Simulation summary

Calculations on a near-interface O interstitial at Al2O3 on GaN(0001) (3.8 Å into the amorphous Al2O3 from interface 1, the Ga face, (0001), of GaN against Al2O3, bonded to 2 Al + 1 Ga at charge 0, bonded to 2 Al + 1 Ga at charge -2) with HISS (remark: one site in one model; shallow levels aren't counted; includes a wider rearrangement of the stack; the defect moves or rebonds away from this site) yield a thermodynamically stable charge state for EF at the GaN valence band maximum of 0.00 e and a most stable defect charge when the Fermi energy is at the bottom of the GaN conduction band of -2 e.

Calculations on an N dangling bond (backed by two Si) near the interface of Si3N4 on the polar faces of GaN (2.7 Å into the amorphous Si3N4 from interface 1, the Ga face, (0001), of GaN against Si3N4) with DFT (r2SCAN) (remark: one site in one model; shallow levels aren't counted; the carrier is trapped on other atoms nearby) yield a thermodynamically stable charge state for EF at the GaN valence band maximum of 0.00 e and a most stable defect charge when the Fermi energy is at the bottom of the GaN conduction band of -1 e.